At the r2SCAN+rVV10 level, tetragonal In4AsP3 [I-42m] shows a mass per unit volume of 4.98 g/cm^3, an energy relative to the most stable decomposition products of 2 meV/atom and an E_coh per atom of 3.39 eV per atom.

According to HSE06, with r2SCAN's spin-orbit correction, triclinic CsHg2Br4 [P-1] (wavelength: 355, thickness: 2000, diameter: 80, bias: 5, gap: HSE06, bands: semilocal) has a calculated absorber energy bandgap (Eg) in the photodiode of 3.00 eV.

According to r2SCAN+rVV10, tetragonal In4PS3 [I4/mmm] has a magnetic moment of 0.00 μ_B/atom.

According to r2SCAN, trigonal sulfur [P3221] has an optical dielectric constant calculated with r2SCAN of 5.50.

According to Boltzmann equation in r2SCAN, trigonal Ca3Ag2Zn2P4 [P-3m1] has a coherence fraction κC/(κP + κC) at 300 K from r2SCAN BTE calculations of 6.72 % and a mean phonon Γ/ω at 300 K (r2SCAN BTE) of 2.70 %.

At the HSE06 level, monoclinic Tm2MgTiO6 [P21/c] (remark: 4f levels left out) shows a calculated Eg (direct) of 5.16 eV and a calculated Eg^SOC of 4.99 eV.

According to a fit to the RPA's screening (on r2SCAN's bands), Dion–Jacobson RbLaNb2O7 [Imma] has a screening parameter of 1.36 Å⁻¹.

At the Boltzmann equation in r2SCAN, with Th's mass set to 91.2 level, orthorhombic Th3WN6 [Cmc21] (temperature: 300, mass of: Th, mass: 91.2) shows a κl,avg (300 K, BTE, r2SCAN, mass of one element modified) of 5.38 W/mK, a r2SCAN Boltzmann-transport lattice thermal conductivity κl along the best-conducting direction at 300 K after mass substitution on one element of 6.63 W/mK, a r2SCAN BTE phonon thermal conductivity κph in the direction of poorest heat conduction at 300 K, with one element assigned a different mass of 4.06 W/mK, a r2SCAN-BTE phonon thermal conductivity anisotropy factor (highest/lowest direction) at 300 K after changing the atomic mass of one element of 1.63, a κ_lat (avg., isotopically pure, 300 K, r2SCAN-BTE, mass of one element modified) of 5.39 W/mK and a mean relative phonon linewidth at 300 K (BTE, r2SCAN, one element's mass changed) of 1.60 %.